Calculated properties

Compound	Case	Method	Remark	Result
adsorbate-free amorphous InGaZnO₄	one impact of a neutral 15 eV Ar atom, 0 K slab, normal-incidence trajectory whose line lies 0.86 Å from O 2.0 Å under the top and 1.02 Å from Zn 2.0 Å under the top	r2SCAN molecular dynamics	one trajectory, not a mean; a learned potential made the glass	greatest depth of the Ar (below the host's highest atom, negative above it) 0.89 Å; closest approach of the projectile to any Ga atom 2.84 Å; closest approach of the projectile to any O atom 1.88 Å; closest approach of the projectile to any Zn atom 1.66 Å
β-phase Si₃N₄(0001) with Si–H at 6.0 per nm² and NH at 6.0 per nm²	one impact of a neutral 50 eV Ar atom, perpendicular incidence, path 0.10 Å from H lying 0.6 Å above the top and 0.53 Å from N lying 0.2 Å below the top, slab temperature 0 K	r2SCAN molecular dynamics	one trajectory, not a mean	greatest depth of the Ar (below the host's highest atom, negative above it) 1.21 Å; closest approach of the projectile to any H atom 1.29 Å; closest approach of the projectile to any N atom 1.61 Å; closest approach of the projectile to any Si atom 1.91 Å; greatest recoil energy of any of the slab's Si atoms 3.26 eV; greatest recoil energy of any of the slab's N atoms 11.69 eV